When ScAlN2 in Pmmn is calculated with DFT-r2SCAN, the lattice constant a is 3.007 angstrom, the length of lattice vector b is 4.382 angstrom, the c is 6.020 angstrom, the ρ is 4.185 g/cm³ and the nearest-neighbor distance averaged over all atoms is 2.075 angstrom. When Ag2GaBSe4 in I-4 is calculated with DFT-PBEsol, the lattice constant a is 5.773 angstrom, the c is 10.28 angstrom, the ρ is 5.938 g/cm³, the nearest-neighbor distance averaged over all atoms is 2.249 angstrom and the mean nearest-neighbor distance d_NN(Se) is 2.070 angstrom. We ran DFT-r2SCAN on Sc2In3Ga3N8 in P3m1 and found that its lattice constant a is 3.400 angstrom, its c is 21.89 angstrom, its ρ is 5.724 g/cm³ and its nearest-neighbor distance averaged over all atoms is 2.030 angstrom. We ran DFT-PBEsol on Mn5Ge in Cmmm (remark: doubtful) and found that its lattice constant a is 3.719 angstrom, its length of lattice vector b is 9.720 angstrom, its c is 3.692 angstrom, its ρ is 8.641 g/cm³ and its nearest-neighbor distance averaged over all atoms is 2.400 angstrom. When CaYCu2Ge2 in P-3m1 is calculated with DFT-PBEsol, the lattice constant a is 4.202 angstrom, the c is 7.449 angstrom, the ρ is 5.850 g/cm³ and the nearest-neighbor distance averaged over all atoms is 2.636 angstrom. When NiCu2Sn2 in P-6m2 is calculated with DFT-r2SCAN, the lattice constant a is 4.289 angstrom, the c is 5.091 angstrom, the ρ is 8.667 g/cm³ and the nearest-neighbor distance averaged over all atoms is 2.507 angstrom. When Sr6ZrO8 in Fm-3m (pressure: 8 GPa) is calculated with DFT-r2SCAN, the lattice constant a is 9.918 angstrom, the ρ is 5.071 g/cm³, the nearest-neighbor distance averaged over all atoms is 2.312 angstrom, the shortest O–X distance (X in the first shell) is 2.120 angstrom, the longest O–neighbour distance in the first coordination sphere is 2.480 angstrom and the volumetric change is -7.045 %. When Ta2WMoC2 in Pm is calculated with DFT-r2SCAN, the lattice constant a is 4.771 angstrom, the length of lattice vector b is 3.086 angstrom, the c is 5.339 angstrom, the ρ is 14.06 g/cm³, the nearest-neighbor distance averaged over all atoms is 2.136 angstrom and the interaxial angle β in the conventional cell is 90.28 degrees.